Nb3Ir (Pm-3n), V substituting for Ir, 1 in 8 by r2SCAN meta-GGA (remark: doubtful) => substitution energy E<sub>sub</sub> 1.82 eV
Al<sub>11</sub>Hf<sub>5</sub> (P4mm, #99), Sn<sub>Al</sub> center (site 2 of 7), substituted fraction x = 1/22 by OFR2 (remark: doubtful: it includes the strain energy of another functional's geometry) => substitution energy E<sub>sub</sub> 0.88 eV
perovskite YGaO3 (Pnma), Sc substituting for Y, 1 in 8 by PET-OMat-S (machine-learned potential) => substitution energy E<sub>sub</sub> 0.66 eV
Al<sub>2</sub>Cu<sub>3</sub>Ni<sub>3</sub> (R3m, #160), Ag<sub>Cu</sub> center (next to 4 Al, 1 Cu and 3 Ni), substituted fraction x = 1/12 by r²SCAN+SOC (remark: doubtful: it includes the strain energy of another functional's geometry) => substitution energy E<sub>sub</sub> 0.90 eV
AlBa<sub>2</sub>Te<sub>4</sub> (P2<sub>1</sub>/m, #11), Br<sub>Te</sub> center (site 1 of 3), substituted fraction x = 1/16 by HSE06 hybrid DFT (remark: doubtful) => substitution energy E<sub>sub</sub> -0.68 eV
Cu<sub>3</sub>Sr<sub>2</sub>O<sub>5</sub> (Cmmm, #65), Lu<sub>Sr</sub> center, substituted fraction x = 1/8 by HSE06 hybrid DFT (remark: doubtful: it includes the strain energy of another functional's geometry) => substitution energy E<sub>sub</sub> -2.23 eV
HgPbSSe (P3m1, #156), Ag<sub>Pb</sub> center, substituted fraction x = 1/9 by PET-OMAD-S (machine-learned potential) => substitution energy E<sub>sub</sub> 1.31 eV
In<sub>3</sub>S<sub>4</sub> (I4<sub>1</sub>/amd, #141), Sn<sub>In</sub> center (6-fold site), substituted fraction x = 1/12 by r2SCAN meta-GGA => substitution energy E<sub>sub</sub> 0.44 eV
GaZnIrTi (F-43m, #216), Sn<sub>Ga</sub> center, substituted fraction x = 1/8 by HSE06 hybrid DFT (remark: doubtful: it includes the strain energy of another functional's geometry) => substitution energy E<sub>sub</sub> 1.28 eV
Al<sub>7</sub>Ag<sub>2</sub>CaSr<sub>2</sub> (C2/m, #12), Cd<sub>Al</sub> center (6-fold site), substituted fraction x = 1/21 by r²SCAN+SOC (remark: doubtful: it includes the strain energy of another functional's geometry) => substitution energy E<sub>sub</sub> 0.16 eV
InB<sub>2</sub>P<sub>2</sub>As (P3m1, #156), Ge<sub>As</sub> center, substituted fraction x = 1/4 by r2SCAN meta-GGA => substitution energy E<sub>sub</sub> 0.15 eV
ordered Zr<sub>0.25</sub>Ti<sub>0.75</sub>N (I4/mmm, #139), O<sub>N</sub> center (next to 4 Ti and 2 Zr), substituted fraction x = 1/16 by MS1 (remark: doubtful: it includes the strain energy of another functional's geometry) => substitution energy E<sub>sub</sub> -1.69 eV